First-principles data

BaCa2C3N6 [C2/m] was studied in DFT (PBEsol), where its average distance d_avg from Ca to the 6 nearest atoms equals 2.462 Å and its average distance d_avg from Ba to the 6 nearest atoms equals 2.754 Å. Ca2Ti2SnO8 [C2/m] was studied in hybrid DFT (HSE06), where its average distance d_avg from Ca to the 6 nearest atoms equals 2.372 Å.